Calculations on Na3SrEu2Bi3 (space group Amm2) with r²SCAN+rVV10 yield a m*h,a of 11 m_e and a hole effective mass along c of 32 m_e.
Calculations on LiYb2OsO6 (space group P2_1/c) with r²SCAN yield a mh* along b of 2.4 m_e, a valence-band hole effective mass at an angle of 18° to the reciprocal axis c* of 8.5 m_e and a hole band mass in a direction inclined at 18° to [100] of 17 m_e.
With r²SCAN, we obtain for KCuF5 (space group Imma) a mh* along b of 0.31 m_e, a hole effective mass along c of 8.7 m_e and a m*h,a of 8.8 m_e.
With r²SCAN+U, we obtain for InMoO4 (space group P2_1/c) a hole band mass in a direction inclined at 9° to [001] of 2.5 m_e, a mh* along b of 4.8 m_e and a hole effective mass at 9° from the normal to the bc plane of 5.9 m_e.
With r²SCAN+U, we obtain for Li2MgNiF6 (space group R3) a mh (∥ ab) of 25 m_e and a hole effective mass along c of 15 m_e.
Calculations on Cs4Au2O (space group C2/m) with r²SCAN yield a mh* along b of 1.9 m_e and a hole band mass in a direction inclined at 5° to [100] of 22 m_e.
Calculations on C17H12FNO (space group P-1) with r²SCAN+rVV10 yield a hole band mass in a direction inclined at 10° to [100] of 1.7 m_e, a valence-band hole effective mass at an angle of 16° to the reciprocal axis c* of 4.6 m_e and a hole effective mass at 4° from the normal to the ac plane of 46 m_e.
Calculations on In(TeO3)F (space group P2_1/c) with r²SCAN+rVV10 yield a hole band mass in a direction inclined at 25° to [001] of 3.0 m_e, a mh* along b of 5.7 m_e and a hole effective mass at 25° from the normal to the bc plane of 7.8 m_e.
Calculations on KAg2ZrF8 (space group P-1) with r²SCAN yield an effective mass of holes in a direction inclined at 2° to [1−11] of 14 m_e and an effective mass of holes in a direction inclined at 26° to [011] of 36 m_e.
Calculations on LiAsTeO6 (space group P-31c) with r²SCAN yield a mh (∥ ab) of 10 m_e and a hole effective mass along c of 2.3 m_e.
Calculations on RbLuO2 (space group R-3m) with r²SCAN yield a mh (∥ ab) of 1.3 m_e and a hole effective mass along c of 11 m_e.
Calculations on KCr3O5 (space group C2/m) with r²SCAN+U yield a mh* along b of 3.2 m_e, a valence-band hole effective mass at an angle of 11° to the reciprocal axis c* of 4.3 m_e and a hole band mass in a direction inclined at 11° to [100] of 22 m_e.
With r²SCAN+rVV10, we obtain for SrSn4Se6 (space group P1) an effective mass of holes in a direction inclined at 17° to [110] of 0.30 m_e, an effective mass of holes in a direction inclined at 6° to [1−10] of 0.43 m_e and a valence-band hole effective mass at an angle of 16° to the reciprocal axis c* of 1.6 m_e.
With r²SCAN+rVV10, we obtain for CsCu2Br3 (space group Cmcm) a m*h,a of 2.2 m_e, a mh* along b of 3.0 m_e and a hole effective mass along c of 3.3 m_e.
Calculations on Ag(C6H4N2)2(NO3) (space group C2) with r²SCAN+rVV10 yield a hole effective mass along c of 2.4 m_e and a mh* along b of 5.8 m_e.
With r²SCAN, we obtain for CsGeON (space group Pca21) a m*h,a of 2.4 m_e and a hole effective mass along c of 3.8 m_e.
With r²SCAN, we obtain for V2O3(SeO4)2 (space group C2/c) a mh* along b of 3.0 m_e, a hole band mass in a direction inclined at 4° to [100] of 3.6 m_e and a valence-band hole effective mass at an angle of 4° to the reciprocal axis c* of 29 m_e.
With r²SCAN+rVV10, we obtain for KTl2CuCl5 (space group Ibam) a mh* along b of 0.82 m_e, a m*h,a of 0.86 m_e and a hole effective mass along c of 29 m_e.
With r²SCAN, we obtain for RbKCO3 (space group C2/c) a hole band mass in a direction inclined at 7° to [100] of 4.5 m_e and a mh* along b of 5.5 m_e.
Calculations on Rb2PdBr3F (space group Amm2) with r²SCAN+rVV10 yield a m*h,a of 1.5 m_e, a mh* along b of 23 m_e and a hole effective mass along c of 45 m_e.
Calculations on Li4PbPtO6 (space group C2) with r²SCAN yield a hole effective mass at 4° from the normal to the bc plane of 1.8 m_e, a hole band mass in a direction inclined at 4° to [001] of 3.0 m_e and a mh* along b of 7.8 m_e.
With r²SCAN, we obtain for SrYAgSeS2 (space group Cmcm) a m*h,a of 0.71 m_e, a hole effective mass along c of 0.74 m_e and a mh* along b of 4.3 m_e.
With r²SCAN+U+rVV10, we obtain for RbMoBr6 (space group C2/c) a m*h,a of 0.54 m_e and a mh* along b of 1.4 m_e.
With r²SCAN+rVV10, we obtain for LaAuS2 (space group Pnnm) a mh* along b of 0.65 m_e, a m*h,a of 0.93 m_e and a hole effective mass along c of 1.1 m_e.